Calculated properties

Compound & Space group & Case & Theory & Result \\
\hline
InGa2Bi3 & P3m1 & - & DFT-r2SCAN & density of states within about 0.2 eV of the Fermi level 0.080 states/eV per atom \\
trigonal copper gallium sulfide (CuGaS$_{2}$) & P3m1, no. 156 & ε$_{biax}$ = -3% in the (0001) plane & DFT-PBE & density of states within about 0.2 eV of the Fermi level 0.107 states/eV per atom; mean in-plane stress, positive in tension -4.364 GPa \\